Calculated properties

Q: What does MACE-MPA-0 (machine-learned potential) give for CaCuBi (P63mc, hexagonal)?
A: The shear modulus (Hill average) is 27.54 GPa, the Young's modulus (Hill average) is 68.65 GPa, the elastic constant C11 is 91.67 GPa, the elastic constant C12 is 40.00 GPa, the elastic constant C13 is 29.50 GPa and the elastic constant C33 is 49.24 GPa.

Q: What does PET-OMAD-S (machine-learned potential) give for V2Mo2Al3 (R-3m)?
A: The shear modulus (Hill average) is 51.91 GPa, the Young's modulus (Hill average) is 141.4 GPa, the elastic constant C11 is 268.3 GPa, the elastic constant C12 is 139.1 GPa, the elastic constant C13 is 103.0 GPa and the elastic constant C33 is 310.3 GPa.

Task: estimate the DFT (r2SCAN) result for Be3Mn4Si3O12Se (P-43n, cubic) (remark: not the ground state).
Answer: shear modulus (Hill average) 46.09 GPa, Young's modulus (Hill average) 123.0 GPa, elastic constant C11 173.0 GPa, elastic constant C12 100.0 GPa, elastic constant C44 53.88 GPa and largest spin moment on one atom 4.273 μB

Task: estimate the PET-OMat-S (machine-learned potential) result for ZnWN2 (P63/mmc, hexagonal).
Answer: shear modulus (Hill average) 70.42 GPa, Young's modulus (Hill average) 194.8 GPa, elastic constant C11 506.8 GPa, elastic constant C12 230.7 GPa, elastic constant C13 136.0 GPa and elastic constant C33 494.0 GPa

Q: What does SevenNet-0 (machine-learned potential) give for Y3Pt2Ni (P4/mmm, tetragonal)?
A: The shear modulus (Hill average) is 24.16 GPa, the Young's modulus (Hill average) is 67.07 GPa, the elastic constant C11 is 132.7 GPa, the elastic constant C12 is 84.68 GPa, the elastic constant C13 is 84.06 GPa and the elastic constant C33 is 128.5 GPa.

Q: What does PET-OMat-S (machine-learned potential) give for Sr3Zn3Si2Ge (R32)?
A: The shear modulus (Hill average) is 34.62 GPa, the Young's modulus (Hill average) is 83.51 GPa, the highest zone-centre vibration of the computed cell is 300.8 cm⁻¹, the energy of mixing from SrZnSi and SrZnGe in the P-6m2 structure is -0.696 meV/atom, the Poisson's ratio (Hill average) is 0.206 and the longitudinal speed of sound in a polycrystal is 4.610 km/s.

Task: estimate the EAM (force field) result for AgCu5 (P4/mmm).
Answer: shear modulus (Hill average) 28.55 GPa, Young's modulus (Hill average) 78.78 GPa, elastic constant C11 139.9 GPa, elastic constant C12 69.47 GPa, elastic constant C13 113.8 GPa and elastic constant C33 164.6 GPa

Task: estimate the PET-OMat-S (machine-learned potential) result for CrIr2 (Cmcm, orthorhombic).
Answer: shear modulus (Hill average) 167.1 GPa, Young's modulus (Hill average) 428.6 GPa, Poisson's ratio (Hill average) 0.282, longitudinal speed of sound in a polycrystal 5.557 km/s, transverse speed of sound in a polycrystal 3.061 km/s and elastic Debye temperature 426.1 K

Task: estimate the EAM (force field) result for Pd5Au (Cmmm, orthorhombic).
Answer: shear modulus (Hill average) 43.19 GPa, Young's modulus (Hill average) 120.2 GPa, Poisson's ratio (Hill average) 0.392, longitudinal speed of sound in a polycrystal 4.260 km/s, transverse speed of sound in a polycrystal 1.797 km/s and elastic Debye temperature 244.8 K

Q: What does PET-OMat-S (machine-learned potential) give for RhNiCu2 (I-4m2, tetragonal)?
A: The shear modulus (Hill average) is 62.83 GPa, the Young's modulus (Hill average) is 168.7 GPa, the elastic constant C11 is 223.0 GPa, the elastic constant C12 is 154.9 GPa, the elastic constant C13 is 156.7 GPa and the elastic constant C33 is 224.4 GPa.

Q: What does PET-OMat-S (machine-learned potential) give for Ag2In2STe3 (C2, monoclinic)?
A: The shear modulus (Hill average) is 13.57 GPa, the Young's modulus (Hill average) is 36.42 GPa, the Poisson's ratio (Hill average) is 0.342, the longitudinal speed of sound in a polycrystal is 3.196 km/s, the transverse speed of sound in a polycrystal is 1.566 km/s and the elastic Debye temperature is 164.5 K.

Task: estimate the PET-OMAD-S (machine-learned potential) result for W6Mo (C2/m, monoclinic).
Answer: shear modulus (Hill average) 115.1 GPa, Young's modulus (Hill average) 305.0 GPa, Poisson's ratio (Hill average) 0.325, longitudinal speed of sound in a polycrystal 4.943 km/s, transverse speed of sound in a polycrystal 2.517 km/s and elastic Debye temperature 335.7 K

Q: What does PET-OMat-S (machine-learned potential) give for Cu8Pt3 (C2/m, monoclinic)?
A: The shear modulus (Hill average) is 52.01 GPa, the Young's modulus (Hill average) is 141.6 GPa, the highest zone-centre vibration of the computed cell is 219.9 cm⁻¹, the Poisson's ratio (Hill average) is 0.361, the longitudinal speed of sound in a polycrystal is 4.333 km/s and the transverse speed of sound in a polycrystal is 2.021 km/s.

Task: estimate the MEAM (force field) result for V2Pd5 (C2/c, monoclinic).
Answer: shear modulus (Hill average) 59.44 GPa, Young's modulus (Hill average) 163.1 GPa, Poisson's ratio (Hill average) 0.372, longitudinal speed of sound in a polycrystal 5.306 km/s, transverse speed of sound in a polycrystal 2.396 km/s and elastic Debye temperature 329.7 K

Q: What does PET-MAD-S 1.6 (machine-learned potential) give for Pd9GaSn2 (P4/mmm, tetragonal)?
A: The shear modulus (Hill average) is 53.63 GPa, the Young's modulus (Hill average) is 143.0 GPa, the elastic constant C11 is 192.9 GPa, the elastic constant C12 is 117.2 GPa, the elastic constant C13 is 117.9 GPa and the elastic constant C33 is 194.2 GPa.

Task: estimate the PET-OMat-S (machine-learned potential) result for FeCo4Pd4Pt (Pmm2, orthorhombic).
Answer: shear modulus (Hill average) 79.97 GPa, Young's modulus (Hill average) 203.1 GPa, highest zone-centre vibration of the computed cell 221.8 cm⁻¹, energy of mixing from FeCo4Pt5 and FeCo4Pd5 in the Pmmm structure -2.462 meV/atom, Poisson's ratio (Hill average) 0.270 and longitudinal speed of sound in a polycrystal 4.744 km/s

Task: estimate the SevenNet-l3i5 (machine-learned potential) result for Sc3CuZn3Si2 (P-62m, hexagonal).
Answer: shear modulus (Hill average) 38.72 GPa, Young's modulus (Hill average) 103.2 GPa, elastic constant C11 137.8 GPa, elastic constant C12 73.78 GPa, elastic constant C13 87.87 GPa and elastic constant C33 159.6 GPa

Q: What does PET-MAD-S 1.6 (machine-learned potential) give for Ag2CuSn (Pm, monoclinic)?
A: The shear modulus (Hill average) is 22.47 GPa, the Young's modulus (Hill average) is 62.22 GPa and the Poisson's ratio (Hill average) is 0.384.

Q: What does SevenNet-0 (machine-learned potential) give for Ag6Al (R-3)?
A: The shear modulus (Hill average) is 15.32 GPa, the Young's modulus (Hill average) is 43.55 GPa, the elastic constant C11 is 114.0 GPa, the elastic constant C12 is 80.53 GPa, the elastic constant C13 is 78.63 GPa and the elastic constant C33 is 122.3 GPa.

Task: estimate the MACE-MPA-0 (machine-learned potential) result for Sc5C (R-3m, rhombohedral).
Answer: shear modulus (Hill average) 34.33 GPa, Young's modulus (Hill average) 85.93 GPa, elastic constant C11 137.1 GPa, elastic constant C12 43.33 GPa, elastic constant C13 23.52 GPa and elastic constant C33 84.63 GPa

Task: estimate the MACE-MPA-0 (machine-learned potential) result for ordered InP0.8Sb0.2 (I-4m2, tetragonal).
Answer: shear modulus (Hill average) 24.18 GPa, Young's modulus (Hill average) 64.01 GPa, elastic constant C11 98.24 GPa, elastic constant C12 34.38 GPa, elastic constant C13 49.97 GPa and elastic constant C33 79.38 GPa

Task: estimate the MACE-MPA-0 (machine-learned potential) result for Zr8Sn (I4/mmm, tetragonal).
Answer: shear modulus (Hill average) 28.56 GPa, Young's modulus (Hill average) 77.83 GPa, elastic constant C11 128.3 GPa, elastic constant C12 61.26 GPa, elastic constant C13 90.10 GPa and elastic constant C33 114.1 GPa

Task: estimate the MACE-MPA-0 (machine-learned potential) result for Hf3Ru3Ge2Si (P-62m).
Answer: shear modulus (Hill average) 90.57 GPa, Young's modulus (Hill average) 238.4 GPa, elastic constant C11 326.9 GPa, elastic constant C12 147.1 GPa, elastic constant C13 176.0 GPa and elastic constant C33 291.2 GPa

Q: What does PET-OMAD-S (machine-learned potential) give for Sc2BiSbS4 (C2, monoclinic)?
A: The shear modulus (Hill average) is 17.88 GPa, the Young's modulus (Hill average) is 48.99 GPa, the highest zone-centre vibration of the computed cell is 352.2 cm⁻¹, the Poisson's ratio (Hill average) is 0.370, the longitudinal speed of sound in a polycrystal is 4.217 km/s and the transverse speed of sound in a polycrystal is 1.915 km/s.